[DFT-PBE] (11-20) WC-type niobium nitride surface, 4.4 Å thick: surface energy = 2.9 J/m2
[DFT-r2SCAN] (11-20) ScCu2N2I surface [P-6m2], 6.5 Å thick: surface energy = 0.5 J/m2
[PBEsol+D3(BJ)] (11-20) In2NAs surface [P3m1], 7.7 Å thick (remark: doubtful: it includes the strain energy of another functional's geometry): surface energy = 0.6 J/m2
[DFT (LDA)] (100) Ti3MoN2 surface [Imm2], 6.2 Å thick (remark: doubtful: it includes the strain energy of another functional's geometry): surface energy = 2.4 J/m2
[DFT-PBE] (100) BaZrGe2 surface [Pmn2_1], 3.9 Å thick (remark: doubtful: it includes the strain energy of another functional's geometry): surface energy = 0.6 J/m2
[EAM (force field)] (010) NiCu2 surface [Immm], 8.8 Å thick: surface energy = 2.5 J/m2
[PET-OMAD-S (machine-learned potential)] AgAl3 [C2/m], (001) surface, 14.4 Å film: surface energy = 1.0 J/m2
[DFT-PBE] (0001) Ta2NbCo9 surface [P-3m1], 6.3 Å thick: surface energy = 2.7 J/m2
[spline MEAM (force field)] Ti [P6/mmm], (11-20) surface, 9.0 Å film: surface energy = 1.6 J/m2 [expt.: Ti (P63/mmc): mean surface energy 1.7 J/m²]
[DFT-PBEsol] (010) cotunnite-type calcium hydride surface [Pnma], 5.3 Å thick: surface energy = 0.8 J/m2
[DFT-PBEsol] (010) Nb2WMo2 surface [Fmm2], 6.8 Å thick (remark: doubtful: it includes the strain energy of another functional's geometry): surface energy = 3.2 J/m2
[RPBE] (11-20) InBP2 surface [R3m], 3.7 Å thick: surface energy = 0.0 J/m2
[PET-OMAD-S (machine-learned potential)] (11-20) SrMg2N2 surface [P-3m1], 3.6 Å thick: surface energy = 1.3 J/m2
[PET-OMat-S (machine-learned potential)] (001) ε-dititanium nitride surface [P4_2/mnm], 7.6 Å thick: surface energy = 2.6 J/m2
[PBE+D3(BJ)] (11-20) CdBeSeTe surface [P3m1], 6.2 Å thick (remark: doubtful: it includes the strain energy of another functional's geometry): surface energy = 0.5 J/m2
[PET-OMat-S (machine-learned potential)] (11-20) Ru2Ni2SiGe surface [P3m1], 4.1 Å thick: surface energy = 1.6 J/m2
[PET-MAD-S 1.6 (machine-learned potential)] (100) In2AlAs3 surface [Imm2], 6.3 Å thick: surface energy = 0.7 J/m2
[DFT-PBE] (100) SnCO4 surface [I-4], 7.3 Å thick: surface energy = 0.5 J/m2
[DFT-PBEsol] (100) tetragonal tungsten trioxide surface [P4/ncc], 10.5 Å thick: surface energy = 0.9 J/m2
[DFT-PBE] (11-20) WMoN2 surface [P3m1], 5.8 Å thick (remark: doubtful: it includes the strain energy of another functional's geometry): surface energy = 1.3 J/m2
[DFT-PBEsol] (010) Ti2SiGe surface [Cmmm], 6.5 Å thick: surface energy = 1.2 J/m2
[PET-OMat-S (machine-learned potential)] (0001) beta-silicon nitride surface [P6_3/m], 5.8 Å thick: surface energy = 2.6 J/m2 [expt.: Si3N4 (phase not stated): mean surface energy 1.8 J/m² (clean powder surface)]
[DFT-r2SCAN] CdSb (cadmium antimonide) [Pbca], (001) surface plane, 8.7 Å thick (remark: doubtful: it includes the strain energy of another functional's geometry): surface energy = 0.3 J/m2
[PET-OMAD-S (machine-learned potential)] (110) HfZrN2 surface [P4/mmm], 4.5 Å thick: surface energy = 1.5 J/m2
[DFT (LDA)] gamma-MoC [P-6m2], (11-20) surface, 5.8 Å film (remark: doubtful: it includes the strain energy of another functional's geometry): surface energy = 3.8 J/m2
[PET-MAD-S 1.6 (machine-learned potential)] (11-20) wurtzite aluminum antimonide surface [P6_3mc], 13.1 Å thick: surface energy = 0.6 J/m2
[TPSS] beta-Ge3N4 [P63/m], (0001) surface, 7.7 Å film (remark: doubtful: it includes the strain energy of another functional's geometry): surface energy = 2.0 J/m2
[DFT-r2SCAN] (100) TiSi2-type titanium digermanide surface, 6.2 Å thick (remark: doubtful: it includes the strain energy of another functional's geometry): surface energy = 1.6 J/m2
[SevenNet-0 (machine-learned potential)] (100) CoFe surface [Cmmm], 7.0 Å thick: surface energy = 2.6 J/m2
[MACE-MPA-0 (machine-learned potential)] (11-20) CaGeSi surface [R3m], 5.9 Å thick: surface energy = 0.9 J/m2
[CHGNet 0.3.0 (machine-learned potential)] (111) face-centered cubic ruthenium surface, 6.5 Å thick: surface energy = 1.7 J/m2
[PBE+D3(BJ)] NaPF6 (sodium hexafluorophosphate) [Fm-3m], (001) surface plane, 7.8 Å thick (remark: doubtful: it includes the strain energy of another functional's geometry): surface energy = 0.1 J/m2